DFT results

crystal	case	method	remark	result
β-Ga2O3	Sr_Ga center, charge +1, spin 1, on the Ga site with 6 O at a mean 2.00 Å, about Cs symmetry, nucleus: Ga with 6 O at 1.92 to 2.07 Å, 3.24 Å from the atom with the most spin, mean of 2 alike	PBEsol on HSE06 geometries	a lower, rearranged state exists	e²qQ/h for ⁶⁹Ga 9.12 MHz; Voronoi atomic spin population ρ -0.003 electrons
wurtzite GaN	Ca_Ga-Mg_Ga complex, charge 0, spin 1, about C1 symmetry, nucleus: Ga with 4 N at 1.92 to 1.95 Å, 1.93 Å from the atom with the most spin	HSE06	the sign means little, as η is near 1	e²qQ/h for ⁶⁹Ga -10.9 MHz; η_EFG 0.99